DFT-r2SCAN predicts that BaCuScS3 (No. 63) has an ion-clamped dielectric constant of 6.88, an ionic dielectric constant of 10.6, a refractive index (RI) of 2.62, an optical anisotropy Δn of 0.276, a reflectivity below the band gap of 0.201 and an electronic polarizability of 20.3 Å³ per formula unit.

r2SCAN and r2SCAN+rVV10 gives digallium trisulfide (Ga2S3) (No. 109) an ion-clamped dielectric constant of 4.69, an ionic dielectric constant of 2.57, a refractive index (RI) of 2.17, an optical anisotropy Δn of 0.045, a reflectivity below the band gap of 0.136 and an electronic polarizability of 15.7 Å³ per formula unit. Measurements on Ga2S3 (β, monoclinic, Cc) find a size of the birefringence of 0.0239 (single crystal). Measurements on Ga2S3 (γ, F-43m) find an electronic permittivity of 5.8 (298 K, infrared reflectivity).

DFT-HSE06 predicts that Ba3TiS5 (No. 140) has an ion-clamped dielectric constant of 5.24, a refractive index (RI) of 2.29, an optical anisotropy Δn of 0.058, a reflectivity below the band gap of 0.154 and an electronic polarizability of 34.4 Å³ per formula unit.

r2SCAN and r2SCAN+rVV10 predicts that MgZnSe2 (No. 26) has an ion-clamped dielectric constant of 5.16, an ionic dielectric constant of 2.74, a refractive index (RI) of 2.27, an optical anisotropy Δn of 0.032, a reflectivity below the band gap of 0.151 and an electronic polarizability of 13.5 Å³ per formula unit.